First-principles data

Within DFT-r2SCAN, rhombohedral Co4Fe [R-3m] is found to have an average interband ε₂ between 800 and 2500 nm of 23. tetragonal Cd2Au4Sr [I4/mmm] was studied in DFT-r2SCAN, where its average interband ε₂ between 800 and 2500 nm equals 29. Within DFT-r2SCAN, orthorhombic Al9Nb2Y3 [Immm] is found to have an average interband ε₂ between 800 and 2500 nm of 35. monoclinic Zn3BaGe2 [C2/m] was studied in DFT-r2SCAN, where its average interband ε₂ between 800 and 2500 nm equals 32. Within DFT-r2SCAN, orthorhombic AlIn2PdIr2Zr3 [Amm2] is found to have an average interband ε₂ between 800 and 2500 nm of 26. Within DFT-r2SCAN, tetragonal AlIr2ZrCa [I-4m2] is found to have an average interband ε₂ between 800 and 2500 nm of 26. monoclinic PdY4PS2 [P2/m] was studied in DFT-r2SCAN, where its average interband ε₂ between 800 and 2500 nm equals 22. Within DFT-r2SCAN, CaZr2Ir2 [I4/mmm] is found to have an average interband ε₂ between 800 and 2500 nm of 19. Within DFT-r2SCAN, ScMgPt6 [P4/mmm] is found to have an average interband ε₂ between 800 and 2500 nm of 32. Within DFT-r2SCAN, PdAu5Zn6 [Cmmm] is found to have an average interband ε₂ between 800 and 2500 nm of 14. tetragonal TiP2 [P4/nmm] was studied in DFT-r2SCAN, where its average interband ε₂ between 800 and 2500 nm equals 21. Within DFT-r2SCAN, Sc2Rh5B2Sb [P4/mbm] is found to have an average interband ε₂ between 800 and 2500 nm of 27. orthorhombic Ga3Ni2Sr [Cmcm] was studied in DFT-r2SCAN, where its average interband ε₂ between 800 and 2500 nm equals 30. Within DFT-r2SCAN, monoclinic RuBaGe2 [P21/m] is found to have an average interband ε₂ between 800 and 2500 nm of 31. rhombohedral Zn9Ag2Sc [R-3m] was studied in DFT-r2SCAN, where its average interband ε₂ between 800 and 2500 nm equals 48. SrNiAs [P63/mmc] was studied in DFT-r2SCAN, where its average interband ε₂ between 800 and 2500 nm equals 14. tetragonal Mn5Nb4Hf [P4/mmm] was studied in DFT-r2SCAN, where its average interband ε₂ between 800 and 2500 nm equals 19. tetragonal NiFe2Ti [P4/mmm] was studied in DFT-r2SCAN, where its average interband ε₂ between 800 and 2500 nm equals 29. tetragonal Ga2ZnRh4Y [P4/mmm] was studied in DFT-r2SCAN, where its average interband ε₂ between 800 and 2500 nm equals 23. Within DFT-r2SCAN, monoclinic Pt2Rh2Mo [C2/m] is found to have an average interband ε₂ between 800 and 2500 nm of 78. Within DFT-r2SCAN, tetragonal PdRuLa2 [P4/mmm] is found to have an average interband ε₂ between 800 and 2500 nm of 47. Within DFT-r2SCAN, orthorhombic Ga2ZnZr2 [Fdd2] is found to have an average interband ε₂ between 800 and 2500 nm of 29. Within DFT-r2SCAN, tetragonal Ni3MoCa2P4 [P-4m2] is found to have an average interband ε₂ between 800 and 2500 nm of 22. Within DFT-r2SCAN, orthorhombic GaV12As3 [Pmmm] is found to have an average interband ε₂ between 800 and 2500 nm of 47. Within DFT-r2SCAN, tetragonal IrRuSrGe2 [I-4m2] is found to have an average interband ε₂ between 800 and 2500 nm of 14. orthorhombic InRuMg2 [Immm] was studied in DFT-r2SCAN, where its average interband ε₂ between 800 and 2500 nm equals 26. rhombohedral Pd12BaGe6 [R-3m] was studied in DFT-r2SCAN, where its average interband ε₂ between 800 and 2500 nm equals 32. Within DFT-r2SCAN, orthorhombic RuLa5Si2 [Pbam] is found to have an average interband ε₂ between 800 and 2500 nm of 30. monoclinic Mo2P [P21/m] was studied in DFT-r2SCAN, where its average interband ε₂ between 800 and 2500 nm equals 31. tetragonal BiLaSr [P4/nmm] was studied in r²SCAN+rVV10, where its average interband ε₂ between 800 and 2500 nm equals 13. Within DFT-r2SCAN, TmCoC2 [Amm2] is found to have an average interband ε₂ between 800 and 2500 nm of 15. Within DFT-r2SCAN, tetragonal RuMnLaSi2 [I-4m2] is found to have an average interband ε₂ between 800 and 2500 nm of 22.